First-principles data

When STeW [P-3m1] is calculated with DFT-HSE06, the calculated bandgap energy is 0.75 eV.
We ran DFT-r2SCAN on V12Ge3Sb [Pmmm] and found that its formation energy from the elements is -0.35 eV atom⁻¹.
When the (102) surface of Ag2SiTe4Zn [I-42m] is calculated with r²SCAN+rVV10, the surface energy γ is 0.40 J/m^2.
When CuIn2PS2 [I-4m2] is calculated with DFT-r2SCAN, the highest principal lattice thermal conductivity (LTC) at 300 K from an r2SCAN phonon BTE calculation is 8.74 W/m-K.
When BiGe2Sr5 [I4/mcm] is calculated with DFT-PBEsol, the net magnetization is 0.00 μB per atom.
We ran phonons at Γ and the response to a field (r²SCAN) on ordered MgSe0.2S0.8 [I4/mmm] and found that its static dielectric constant used in AMSET is 15.8 and its effective polar optical phonon energy is 47 meV.
When Bi(N3)3 [P-1] is calculated with r²SCAN+D4, the net magnetization is 0.00 μB per atom.
When Au2InLu2 [P4/mbm] is calculated with DFT-r2SCAN, the net magnetization is 0.00 μB per atom.
We ran DFT-r2SCAN on HInTi3 [Pm-3m] and found that its highest magnetic moment on any atom is 0.45 μB, its spontaneous magnetization is 0.00 T, its magnitude of the spin polarisation P at the Fermi energy is 0.00 % and its energy change from FM to the most stable non-FM ordering is -6 meV per magnetic atom.
When As2CsFe2 [I4/mmm] is calculated with DFT-r2SCAN, the volume is 24.3 Å^3/atom.
When AgAlTe2 [I-42d] (temperature: 300) is calculated with DFT-HSE06, the highest principal lattice thermal conductivity at 300 K from the Peierls–Boltzmann equation with the HSE06 hybrid functional is 2.01 W/m-K, the κL,avg (300 K, isotopically pure, BTE, HSE06) is 1.98 W/m-K, the four-phonon scattering fraction for heat-carrying phonons at 300 K (BTE, HSE06) is 21.7 %, the Λ at κ_cum/κL = 0.5 (HSE06 phonon BTE, 300 K) is 88.6 nm, the lattice thermal conductivity along the a axis at 300 K from the Boltzmann transport equation with HSE06 is 2.01 W/m-K and the lattice thermal conductivity along the b axis at 300 K from the Boltzmann transport equation with HSE06 is 2.01 W/m-K.
When Al5Pt3Tb2 [Cmc2_1] is calculated with DFT-r2SCAN (remark: 4f moments left out), the net magnetization is 0.00 μB per atom.
We ran strained cells' levels (r²SCAN, without spin-orbit coupling) on Mg2ZnTe3 [Cc] and found that its electron deformation potential is 4.7 eV.
We ran DFT-r2SCAN on ordered Zr0.125Ti0.875N [Fm-3m] and found that its shear modulus of elasticity is 189 GPa and its modulus of elasticity is 465 GPa.
When YCu6In6 [Immm] is calculated with DFT-r2SCAN, the shear modulus of elasticity is 54 GPa and the modulus of elasticity is 136 GPa.
When N3PTi4 [P6_3/mmc] is calculated with DFT-r2SCAN, the volume is 10.7 Å^3/atom.
When TlHfTe2 [P-3m1] is calculated with DFT-r2SCAN, the formation energy from the elements is -0.74 eV atom⁻¹.
When Mn3Fe3Ga2 [Pmmm] is calculated with r²SCAN, with independent particles, the extinction coefficient k of the film at 248 nm is 1.95 and the n (film, λ = 248 nm) is 1.89.
We ran strained cells' stresses (r²SCAN+rVV10) on LaRhTeO6 [P-31c] and found that its longitudinal elastic modulus (AMSET input) is 224 GPa.
When orthorhombic MgN2Si [Pna2_1] is calculated with r²SCAN's bands fitted to HSE06's (with spin-orbit coupling), the energy gap Eg of the band structure used, at the HSE06+SOC level is 5.57 eV.
When alpha-WB [I41/amd] (wavelength: 633, thickness: 10) is calculated with DFT-r2SCAN, the smallest eigenvalue of the plasma frequency tensor is 4.95 eV, the plasma frequency anisotropy ωp,mid/ωp,max along the principal axes is 1, the optical reflectivity at a wavelength of 633 nm is 61 %, the localised surface plasmon Q factor (−ε1/ε2) for 633 nm light is 0.03, the color coordinate L* is 83 and the a* is -2.
We ran DFT-r2SCAN on AlCuSSe [Cc] and found that its net magnetization is 0.00 μB per atom.
We ran DFT-r2SCAN on the (210) surface of Rb2KInF6 [Fm-3m] (remark: perhaps lowered by a distortion) and found that its surface energy γ is 0.38 J/m^2.
We ran G0W0 with spin-orbit coupling on CdSSe4Zn4 [Imm2] and found that its calculated bandgap energy is 2.47 eV.